DFT results

When At1 Ca1 F1 (P4/nmm) is calculated with HSE06+D3, the calculated direct gap E_g,dir is 4.157 eV.

We ran HSE12s on the (001) surface of Tl6SePo2 (C2/m) (8.2 Å film) and found that its calculated direct gap E_g,dir is 0.857 eV.

When the Ba1 Cd1 O1 Po1 (11-20) surface (P6_3mc) (slab thickness = 11.1 Å) is calculated with HSE06, the calculated direct gap E_g,dir is 2.199 eV.

We ran HSEsol on Cd3 Mg1 S1 Se3 (Cm) and found that its calculated direct gap E_g,dir is 1.883 eV and its direction-averaged hole mass m_h (harmonic mean) is 0.379 mₑ.

We ran HSE06 on Bi1 Ca1 Cl1 S2 (C2/m) and found that its calculated direct gap E_g,dir is 3.032 eV.

We ran HSE06 on the Br4 I2 K2 Te1 (001) surface (C2/m) (slab thickness = 12.9 Å) and found that its calculated direct gap E_g,dir is 2.754 eV.

We ran r2SCAN on the Mg1 Se4 Te1 Zn4 (100) surface (Imm2) (slab thickness = 8.2 Å) and found that its calculated direct gap E_g,dir is 2.171 eV.

When a 2D sheet of I1 La1 Pt1 (P-3m1) (1 monolayer) is calculated with HISS, the calculated direct gap E_g,dir is 1.637 eV.

We ran HSE06 on Ge1 Ir1 Mn1 Ti1 (F-43m) and found that its calculated direct gap E_g,dir is 2.023 eV.

We ran HSE06 on the (001) surface of LaSbO4 (I41/a) (5.8 Å film) and found that its calculated direct gap E_g,dir is 4.668 eV.

We ran HISS on Pb5 S1 Se3 Te1 (Cm) and found that its calculated direct gap E_g,dir is 1.033 eV.

We ran HISS+SOC on the Mg1 Se3 Te1 Zn3 (11-20) surface (R3m) (slab thickness = 6.2 Å) and found that its calculated direct gap E_g,dir is 3.125 eV.

We ran HISS on Ga1 In7 Se8 (R3m) and found that its calculated direct gap E_g,dir is 1.573 eV and its direction-averaged hole mass m_h (harmonic mean) is 0.310 mₑ.

We ran HSE06 on the Cd2 Hg1 Te3 (110) surface (Cmc2_1) (slab thickness = 13.8 Å) and found that its calculated direct gap E_g,dir is 1.746 eV.

When the Br6 Li2 Rb1 Sb1 (11-20) surface (R-3) (slab thickness = 10.3 Å) is calculated with HSE06, the calculated direct gap E_g,dir is 3.493 eV.

We ran PBEsol on the (10-10) surface of IrAlF6 (R-3) (7.1 Å film) and found that its calculated direct gap E_g,dir is 0.349 eV.